DFT results

crystal, space group, system, functional, remark, result
V solute atom in the [001]-tilt Σ5 (210) symmetric grain boundary of bcc Mo, -, "replacing the most tightly squeezed molybdenum atom, one solute atom for every 0.89 nm²", DFT-r2SCAN, this method missed its lab check, impurity segregation energy with respect to the substitutional position in bulk Mo (negative = attractive) 0.00 eV
amorphous In-Ga mixed oxide with a molar In-to-Ga ratio of 3:1, -, "O atom (neighbours In at 2.05 Å (which has 4 O), In at 2.12 Å (6 O), In at 2.15 Å (6 O); 2.65 Å from the defect) at interstitial H (charge -1; as H on metal; nearest metals In at 2.0 Å, In at 2.1 Å, In at 2.1 Å, In at 2.4 Å and In at 4.0 Å)", r²SCAN ΔSCF, "not checked against measurements; a learned potential made the glass; usually not the lowest form at this charge; without the cell's charged background, about 0.2 eV higher per unit of positive charge", O 1s BE shift vs. mean O BE of the defect-free film -0.13 eV
"amorphous-phase SiO2, θ(F) = 4.1 nm⁻²", -, "ligand transfer F* + Si(CH3)3(NMe2) → NMe2* + SiF(CH3)3, which hands NMe2 to a top Si atom (originally bonded to 3 O and 1 F), periodic surface cell, 1.45 nm² in area", HSE06-D3(BJ)//r²SCAN+rVV10, "not checked against measurements; one patch of a glass that a learned potential made; the surface is metastable, as it has a lower form", "reactant adsorption energy before reaction (negative means binding) -0.62 eV; overall reaction energy, separated reactants to separated products -0.38 eV; energy of the adsorbed products relative to the separated reactants, before desorption -0.56 eV; ΔE_des of the gaseous product 0.18 eV"
α-aluminum oxide, "R-3c, rhombohedral", "defect pair of Al-site Ca and Al-site Si (Ca_Al–Si_Al), charge 0, atom: Ca with 6 O at 2.07 to 2.33 Å, part of the defect", r²SCAN ΔSCF, "such values missed their lab check, which had only other elements", Ca 2p binding energy minus that of calcium substituting for aluminum in charge state -1 0.55 eV; initial-state Ca 2p binding-energy shift with respect to the Ca_Al defect with charge -1 0.57 eV; Ca 2p XPS shift due to final-state effects (referenced to calcium substituting for aluminum in the -1 charge state) -0.02 eV
adsorbate-free monoclinic HfO2(001) surface, -, "ordered monolayer of the phosphonic acid C11H23O3P (R-PO(OH)2 → RPO3H* + H*, R = undec-10-enyl, H* on a surface anion), 2.53 molecules/nm², 2 per cell", BEEF-vdW on rev-vdW-DF2 geometries, "not checked against measurements; the surface may rebuild to a lower form; protons moved, so the layer isn't quite the equation's product; includes a rearrangement of the surface", "average reaction energy per adsorbate (uncoated surface and gas as reference, negative = favourable) -3.46 eV"
"GaN(0001), with three Cl for every four top Ga atoms", -, "one impact of a neutral 15 eV Ar atom, incident along the normal, on a line that passes 1.42 Å from Cl 1.8 Å above the top and 0.16 Å from Ga 0.1 Å below the top, slab at 0 K, at the moment of the greatest force on the projectile", r²SCAN+rVV10 on r²SCAN geometries, "not checked against measurements; one trajectory, not a mean", potential energy relative to the slab at rest and the projectile at infinity 4.77 eV
zinc blende SiGe, "F-43m, cubic", "Si-site Ta (Ta_Si), an ordered alloy, charge 0, spin 1/2, about D2d symmetry, nucleus: Si with 4 Ge at 2.39 to 2.40 Å, 7.87 Å from the atom with the most spin, mean of 8 alike", PBEsol on HSE06 geometries, the isotropic part lacks core polarization, isotropic hyperfine constant a(²⁹Si) -3.34 MHz; silicon-29 dipolar hyperfine coupling constant (A∥ − A_iso)/2 0.13 MHz
V_O defect in the interface region of a-HfO2 on a-Al2O3, -, "3-coordinated site (all Hf) in amorphous HfO2, 1.9 Å away from interface 1", DFT-r2SCAN, one site in one model; a metastable level in HSE06; the same calculation in HSE06 missed its lab check, "Et − Ev (+1/0), a-HfO2 3.24 eV"
cobalt disilicide, "Fm-3m, cubic", "dissolved Os, chemical potentials bounded by the elemental phases or spontaneous vacancy formation, competing compounds not considered", RPBE on r²SCAN geometries, the same calculation in r2SCAN missed its lab check; this route is in doubt, "equilibrium activation energy for diffusion by the Co vacancy mechanism, relative to its most stable site (Co-rich limit) 4.85 eV; equilibrium activation energy Q for diffusion via Co vacancies in the Si-rich limit, measured from its lowest-energy site 2.69 eV"
Bi_W in a-W39Si23N38, -, site average, DFT-r2SCAN, not checked against measurements; a learned potential made the glass; some hops differ from the host atom's; only 2 sites gave a value; sites were chosen for an easy hop of the host's atom, "binding energy with an adjacent tungsten vacancy, positive when binding is favorable 1.79 eV; Q − Q_self for the vacancy hop, with W as the self-diffusing atom (barrier difference less binding) -1.65 eV"
"4H-SiC(0001):OH, with a 1:1 ratio of OH to top-layer Si atoms", -, "ordered monolayer of the aminosilane C15H33NSi (O-H* + R-SiMe2(NMe2) → O-SiMe2R* + HNMe2, R = undec-10-enyl), 2.44 molecules/nm², 1 per cell", r²SCAN+rVV10 on rev-vdW-DF2 geometries, not checked against measurements; on the hexagonally stacked one of this polytype's two terraces, "average reaction energy per adsorbate (uncoated surface and gas as reference, negative = favourable) -0.85 eV"
β-silicon nitride, -, "defect pair of N-site C and a vacant N site (C_N–Va_N), on N bonded to 3 Si at 1.73 Å on average and N bonded to 3 Si at 1.74 Å on average, magnetization 0 μB per cell at charge 0 and 1 μB per cell at charge -1", DFT-HSE06, such values missed their lab check, "relaxation energy in charge state 0, from the equilibrium geometry of charge state -1 1.15 eV; relaxation energy in charge state -1, from the equilibrium geometry of charge state 0 1.58 eV"
gas-phase abstraction Ir(cod)Cp + CH3 → Ir(cyclo[CH2CH2CHCHCH2CHCHCH])Cp + CH4, -, "cod: 1,5-cyclooctadiene", ωB97M-V//ωB97X-D3(BJ), -, Eckart tunnelling correction κ for the highest-energy TS at 100 °C 6.2; Eckart tunnelling correction κ for the highest-energy TS at 200 °C 3; Eckart tunnelling correction κ for the highest-energy TS at 300 °C 2.1; Eckart tunnelling correction κ for the highest-energy TS at 400 °C 1.7
rock salt zirconium nitride, "Fm-3m, cubic", Zr-site Be (Be_Zr), DFT-PBEsol, not checked against measurements, "minimum principal component of the elastic dipole tensor (positive = expansive) -8.5 eV; second-largest principal component of the elastic dipole tensor (positive if the defect expands the lattice) -8.5 eV; elastic dipole tensor, max. principal value (> 0 for expansion) -2.8 eV"
clean GaN:Mg (10-10) (one Mg on the closest like outermost-layer site not bonded to the site of interest), -, "reaction NH3(g) → NH2* + H* (dissociative adsorption; NH2 goes to the Ga atom and H to the N atom) at two bonded surface atoms (bare Ga and bare N), slab model with a 1.32 nm² lateral cell", transition-state theory on RPBE//r²SCAN+rVV10, r2SCAN+rVV10 missed its lab check on barriers; the adsorbed state is at another site, log10 k_ads→TS (k in s⁻¹) at 700 °C 9.3; log10 k_ads→TS (k in s⁻¹) at 900 °C 10.0; log10 k_ads→TS (k in s⁻¹) at 1100 °C 10.5
IGZO, "P2/m, monoclinic", "defect pair of Zn-site Li and In-site Sn (Li_Zn–Sn_In), ordered cation arrangement, at the In site with 6 O nearest neighbours, mean distance 2.19 Å, net magnetization 1 μB in charge state +1 and 0 μB in charge state 0, metastable structure in charge state +1", DD-r²SCAN, the pair isn't bound at some charges; such values missed their lab check, "effective harmonic phonon energy of the q = +1 potential energy curve in the +1/0 configuration coordinate diagram 29 meV; relaxation energy in charge state 0, from the equilibrium geometry of charge state +1 1.33 eV; Huang–Rhys factor in charge state 0, starting from the geometry of charge state +1 36; effective harmonic phonon energy of the q = 0 potential energy curve in the +1/0 configuration coordinate diagram 33 meV; spectral width of the emission at T = 0 K (e⁻ capture, initial q = +1) 0.54 eV"
V_Ga near the Al2SiO5/GaN(0001) interface, -, "6.1 Å into GaN from interface 1, Ga-polarity (0001) face of GaN touching Al2SiO5, 4 bonds to N", DFT-HSE06, one site in one model; this method missed its lab check, "vertical transition level relative to the valence band maximum of GaN, q = -2 → -3 2.88 eV; structural relaxation energy after vertical charging, q = -2 to q = -3 0.73 eV; vertical transition level relative to the valence band maximum of GaN, q = -3 → -2 1.60 eV; structural relaxation energy after vertical charging, q = -3 to q = -2 0.55 eV; configuration-coordinate difference ΔQ between the -2 and -3 charge states 2.1 amu^½ Å"
magnesium aluminate spinel, "Fd-3m, cubic", O-site Br (Br_O), r²SCAN with HSE06 band edges, the carriers may be the host's own; a charge may not be stable; the host's gap may be too narrow; this method missed its lab check, E(+2/+1) - E_VBM 0.54 eV; E_CBM - E(+2/+1) 6.64 eV
SiO2 on (1-100) GaN, -, "O atom (bonded to 1 H at 0.97 Å, 1 Si at 1.67 Å and 1 Ga at 2.05 Å; bonded to the added H; 1.0 Å into the amorphous SiO2 from the interface) at an N vacancy with added 2 H (charge +3; 0.3 Å into the amorphous SiO2 from the interface) in a stack", r²SCAN ΔSCF on HSE06 geometries, atoms' shifts narrowly missed their lab check; one small model of the interface; atoms move off their sites; the passivant doesn't stay bonded at the defect; a lower structure may be missing, O 1s chemical shift from the average binding energy in the bulk-like region of the amorphous SiO2 in the absence of the defect 3.23 eV
amorphous-phase Ta24Ti36N40, -, melt-and-quench method, r²SCAN on PBEsol geometries, a learned potential made the glass, g(EF) 0.46 states/(eV atom)
amorphous GeS2, -, "reaction S-S + CH3OH → S-OCH3 + H-S of one molecule with one S-S bond, at one 2.05 Å bond picked as typical, with the attacked S bonded to 1 S and 1 Ge, and the leaving S to 1 S and 1 Ge at an angle of 93° to the bond", PBE0-D3(BJ) on r²SCAN+rVV10 geometries, a learned potential made the glass; the highest of 2 saddles, "calculated Eg (Γ point, TS) 2.21 eV"
zinc blende gallium arsenide, "F-43m, cubic", "defect pair of a Ga-on-As antisite defect and As-site O (Ga_As–O_As), charge 0, spin 1/2, about C1 symmetry, nucleus: Ga with 3 As at 2.46 to 2.50 Å and 1 Ga at 2.49 Å, 2.49 Å from the atom with the most spin", r²SCAN on HSE06 geometries, the isotropic part lacks core polarization; in a test radical the isotropic part was over 25% off the all-electron value, gallium-69 contact hyperfine constant 264 MHz; ⁶⁹Ga anisotropic hyperfine parameter b (A∥ = a + 2b) 24.0 MHz
subsurface Cl_i beneath Si/Ti-terminated Ti5Si3(0001), -, "Cl: 2.1 at./nm², strongest-binding site 2.15–4.3 Å deep", rev-vdW-DF2, -, Cl height above the topmost atoms of the clean surface -3.80 Å; Cl–Ti nearest-neighbour distance 2.37 Å; QTAIM charge of Cl -1.05 e
zinc blende boron nitride, -, "B-site Mg (Mg_B), charge 0, spin 1/2, about C3v symmetry, nucleus: N with 4 B at 1.56 to 1.57 Å, 2.34 Å from the atom with the most spin, mean of 3 alike", r²SCAN on HSE06 geometries, in a test radical the isotropic part was over 25% off the all-electron value, ¹⁴N isotropic hyperfine coupling constant 5.74 MHz; dipolar hyperfine coupling T of ¹⁴N (A∥ = A_iso + 2T) 3.72 MHz